Computed values

[r2SCAN+rVV10] C₅FeS₅ (No. 15), at a pressure of 6 GPa: frequency of the lowest Γ-point optical mode (negative values denote imaginary frequencies) = 32.02 1/cm
[GGA-PBEsol] Ba₂PH (No. 129): frequency of the lowest Γ-point optical mode (negative values denote imaginary frequencies) = 23.14 1/cm